Computed values

compound  symmetry  functional  result
RaZnH4  Pnma  DFT-r2SCAN  average Bader volume of Ra 30.7 Å3; average Bader volume of Zn 16.4 Å3; average Bader volume of H 10.9 Å3
Ge2Rh3Sr2  Pmma  DFT-r2SCAN  average Bader volume of Sr 20.5 Å3; average Bader volume of Rh 21.3 Å3; average Bader volume of Ge 23.6 Å3
La2MgO6Pd  R-3  DFT-r2SCAN  average Bader volume of La 17.7 Å3; average Bader volume of Mg 4.3 Å3; average Bader volume of Pd 10.3 Å3; average Bader volume of O 12.1 Å3
Ge2RhRuY2  Pmc2_1  DFT-r2SCAN  average Bader volume of Y 15.1 Å3; average Bader volume of Ru 21.6 Å3; average Bader volume of Rh 21.8 Å3; average Bader volume of Ge 19.3 Å3